DFT results

| Formula | System | Theory | Remark | ²⁵Mg Fermi contact term a_iso [MHz] | b(²⁵Mg) = (A∥ − a)/2 [MHz] |
|---|---|---|---|---|---|
| magnesia | N_O–Vac_O complex, charge 0, spin 1/2, about C2v symmetry, nucleus: Mg with 5 O at 2.02 to 2.09 Å, with the most spin, mean of 2 alike | r2SCAN on HSE06 geometries | the isotropic part lacks core polarization | -13.2 | -1.66 |